Calculations on CCHCCO* → CCHC* + CO* on Ru(10-15) with RPBE//rev-vdW-DF2 yield an activation energy from the adsorbed reactant of 0.17 eV.
Calculations on MoO(OH)Cl₂* → MoO₂Cl₂* + H* on Mo(110) with rev-vdW-DF2 (remark: this method missed its lab check) yield an activation energy from the adsorbed reactant of 0.51 eV.
With rev-vdW-DF2, we obtain for Rh(C₂H₅)F₅* → RhF₅* + C₂H₅* on Rh(111) (remark: this method missed its lab check; a much lower path may exist) an activation energy from the adsorbed reactant of 1.35 eV.
Calculations on the reaction COH* → OH* + C* on Ir(211) with RPBE//rev-vdW-DF2 yield an activation energy from the adsorbed reactant of 1.58 eV.